LDA on r²SCAN+rVV10 geometries predicts that a freestanding (011)-oriented HfO$_2$ thin film 8 cation layers thick, cut from the ferroelectric orthorhombic Pca2_1 phase (polar c axis, -1.5% in-plane biaxial strain, 1 OH⁻ on the P+ face and 1 H⁺ on the P− face per 36 Å²) (remark: not checked against measurements) has a specific surface energy (mean of both faces, relative to the equally strained crystal and free H2O at 0 K) of 1.29 J/m^2, an energy relative to the bulk monoclinic (P21/c) phase without strain and free H2O at 0 K of 412.3 meV per cation and an energy of the equally strained parent crystal relative to the unstrained bulk monoclinic (P21/c) phase of 48.5 meV per cation.